First-principles data

r2SCAN run on hexagonal Co6ErGe6 [P6/mmm] finished: mean Bader charge (Er) = 1.56 e, mean Bader charge (Co) = -0.15 e, mean Bader charge (Ge) = -0.11 e
r²SCAN+rVV10 run on monoclinic SbScTe4Tl2 [P2/m] finished: field gradient Vzz (Sc) = -0.37 ×10²¹ V/m², field gradient's asymmetry (Sc) = 0.28, quadrupole coupling size (Sc) = 1.94 MHz, highest NQR line (Sc) = 0.413 MHz, field gradient Vzz (Sb) = 2.79 ×10²¹ V/m², field gradient's asymmetry (Sb) = 0.69
r²SCAN+U run on orthorhombic F9NpRb5 [Cmc21] finished: site moments (Np) = 2.62 μB
r2SCAN run on monoclinic AgAs2CuO6 [C2/c] finished: volume = 13.9 Å³/atom
r2SCAN run on hexagonal AlCCrV [P-6m2] finished: bulk modulus = 169 GPa; vs experimental value: AlCCrV (MAX 211, P63/mmc): bulk modulus 219 GPa (anvil cell compression)
r2SCAN run on orthorhombic CuNiRhS4 [Imma] finished: net magnetic moment = 0.00 μB/atom
r²SCAN+U run on monoclinic O12P3SbV2 [C2/c] finished: net magnetic moment = 0.00 μB/atom
r2SCAN run on hexagonal In3La2Pt [P63/mmc] finished: elastic constant (C11) = 126 GPa, elastic constant (C12) = 50.4 GPa, elastic constant (C13) = 53.6 GPa, elastic constant (C33) = 134 GPa, elastic constant (C44) = 40.9 GPa
r²SCAN+rVV10 run on monoclinic BCsSe2 [C2/c] finished: volume = 28.5 Å³/atom
r²SCAN+rVV10 run on triclinic C10H16Cl4N6Pd [P-1] finished: nearest neighbours (N–H) = 1.01 Å, nearest neighbours (C–H) = 1.08 Å, nearest neighbours (C–N) = 1.34 Å, nearest neighbours (H–Cl) = 2.30 Å, nearest neighbours (Pd–Cl) = 2.31 Å
r2SCAN run on cubic AgCu4Zr [F-43m] finished: bulk modulus = 152 GPa
r2SCAN run on tetragonal BaCaLa2Rh [P4/mmm] finished: unscreened plasma energy of free electrons = 2.53 eV, least unscreened plasma energy over polarisations = 2.24 eV, lowest plasmon = 9.53 eV, plasmonic quality −ε1/ε2 at 633 nm = 0.10, sunlight absorbed by an opaque piece = 45 %, daylight through a 10 nm film = 32 %
r²SCAN+U shifted to the HSE06 gap run on monoclinic H4NO7P2V [P21/c] finished: onset of direct absorption at 1 per μm = 3.28 eV, theoretical onset above band gap = 0.08 eV, onset of direct absorption at 10 per μm = 5.30 eV, direct absorption at 589 nm = 0.00 per μm, efficiency of an ideal solar cell 0.5 μm thick by direct absorption = 2.0 %
r2SCAN run on monoclinic CuHg2O6Pt2 [C2/m] finished: states at Fermi level with spin-orbit coupling = 0.12 per eV per atom
r²SCAN+rVV10 shifted to the HSE06 gap run on Cs2Pr2ZrSe6 [C2/m] (remark: 4f levels left out) finished: theoretical onset above band gap = 0.59 eV, onset of direct absorption at 10 per μm = 2.98 eV, direct absorption at 589 nm = 0.00 per μm, efficiency of an ideal solar cell 0.5 μm thick by direct absorption = 5.2 %
r2SCAN run on CsCl-type AuY, 197Au Mössbauer spectrum finished: quadrupole splitting (Au) = 0.00 mm/s